Computed values

NiWMoAl in F-43m by EAM (force field) => K0 144 GPa
LaAuGe in P63mc, at 1 GPa by DFT (r2SCAN) (remark: doubtful) => density of states within about 0.2 eV of the Fermi energy 0.185 states/eV per atom